DFT results

When AgCrF₄ (Fdd2) is calculated with r2SCAN+U, the formation enthalpy is -2.35 eV per atom.
When LiPrPtSn (F4̄3m) is calculated with r²SCAN, the formation enthalpy is -0.92 eV per atom.
When cubic NiP2 (Pa-3) is calculated with r²SCAN, the G-modulus is 120.7 GPa and the E-modulus is 288 GPa.
We ran r2SCAN+U on NaCo₄O₅ (Pm) and found that its mass per unit volume is 5.89 g/cm³ and its decomposition energy (negative if stable) is 27 meV/atom.
We ran PBE on Cs₄SrMnS₄ (I222) and found that its formation enthalpy is -1.18 eV per atom.
We ran r²SCAN on SrSb (Pmmn) and found that its net magnetization is 0.00 Bohr magnetons per atom.
We ran r²SCAN on ScNbAl₄ (F4̄3m) and found that its bulk modulus B0 is 122 GPa.
We ran r2SCAN+U on MgCrP₂O₇ (P2) and found that its volume per atom is 13.4 Å³ per atom.